Crystal  Space group  System  Functional  Remark  Result
Nb4Al2CN  P-31m  -  PET-OMat-S (machine-learned potential)  -  lowest optical phonon at the zone centre (negative if imaginary) 79.13 cm⁻¹
Mo2As2P  Imm2  Imm2 order with 30% unlike pairs  MVS  -  density of states within about 0.4 eV of the Fermi level 0.243 states/eV per atom
VWO2  R-3m  -  RPA@r2SCAN  doubtful: it includes the strain energy of another functional's geometry  formation energy -1.54 eV/atom
ordered Rb2.5Li0.5Sb0.5As0.5  R3m  on the lattice of K5LiSbAs  HSE  -  calculated band gap 1.28 eV
FeGaI6  Cm  -  PBEsol0  -  largest spin moment on one atom 3.826 μB
YRuO3  Pnma  -  SevenNet-0 (machine-learned potential)  -  volume 11.8 Å³/atom
U2Rh2Ga  P4/mbm  -  PBEsol+SOC  doubtful  density of states within about 0.2 eV of the Fermi level 2.144 states/eV per atom; largest spin moment on one atom 0.824 μB; largest orbital moment on one atom, in size 1.157 μB
ordered Al0.625Ga0.375P0.75Sb0.25  Cm  -  HSE  -  calculated band gap 1.12 eV
VMo2TaSe8  P3m1  +0.75% uniaxial strain along [11-20]  HSE  -  largest spin moment on one atom 1.327 μB
TiMnIrPt  Pmmm  on the lattice of TiMnCoPt  HSE  -  density of states within about 0.2 eV of the Fermi level 0.265 states/eV per atom; spin polarisation near the Fermi level -61.33 %; largest spin moment on one atom 3.924 μB
La3Zn2In4  C2/m  -  SevenNet-0 (machine-learned potential)  -  volume 27.2 Å³/atom
ordered Ta0.5Nb0.5O2  Pmn21  -  r²SCAN  -  longest distance from Ta to its first shell of neighbours 2.067 Å
MnFeRhGe  F-43m  -2.4% biaxial strain in the (111) plane, other dimensions held  HISS  doubtful: the run may have ended in a false, metastable or unconverged electronic or spin state  magnetic moment 1.34 μB/atom
ordered K0.5Na0.5SrCl3  R3  +2.25% uniaxial strain along [11-20], other dimensions held  HSE  doubtful  hole mass (harmonic mean over directions) 1.754 m_e
LaZrAs2  R-3m  -  SevenNet-l3i5 (machine-learned potential)  -  volume 24.3 Å³/atom
PbBiSe2F  P4/nmm  on the lattice of BaBiSe2F  GGA-PBEsol  -  hole mass (harmonic mean over directions) 0.462 m_e; median energy of the optical transitions 2.015 eV